Formula & Functional & Remark & dTS(C-H), breaking bond [Å] & Modulus of the imaginary harmonic frequency of the transition structure on a rigid slab [cm^-1] & Q_ads^TS (Bader, net) [e] & E_ZPE(TS) − E_ZPE(IS) [eV] \\
\hline
the reaction CCHCHCHCH(C)O* → CCHCCHCH(C)O* + H* on Ru(10-15) & rev-vdW-DF2 & - & 1.59 & 846 & -2.01 & -0.22 \\
CH3C_ads → CH2C_ads + H_ads on aluminum-terminated theta-phase CuAl2(001) & rev-vdW-DF2 & the surface itself rearranges & 1.88 & 467 & -2.27 & -0.19 \\